DFT results

* Zn at the Σ13 (431)[-111] symmetric tilt grain boundary in bcc Mo, 0.99 solute atoms per nm²: RPBE (remark: the same calculation in r2SCAN missed its lab check) segregation energy at the most favorable segregation site, referenced to the lowest-energy bulk Mo site (negative means segregation is favorable) -0.33 eV